## [Ga(C3H2O4)(H2O)4]+ (solvent: water), octahedral, singlet, ligand bound by 2 carboxyl O; ligand, in any protonation state: malonate
B3LYP-D4/C-PCM with 12 explicit outer waters results
mean bond length from Ga to the ligand's carboxyl O: 1.958 Å
mean bond length from Ga to water: 2.007 Å
number of hydrogen bonds donated to the outer waters: 7
number of hydrogen bonds accepted from the outer waters: 3

## [Ga(C4H5NO4)(H2O)3]+ (solvent: water), octahedral, singlet, ligand bound by 1 amine N and 2 carboxyl O; ligand, in any protonation state: iminodiacetate
B3LYP-D4/C-PCM with 12 explicit outer waters results
mean bond length from Ga to the ligand's carboxyl O: 1.984 Å
mean bond length from Ga to the ligand's amine N: 2.087 Å
mean bond length from Ga to water: 1.999 Å
number of hydrogen bonds donated to the outer waters: 7
number of hydrogen bonds accepted from the outer waters: 3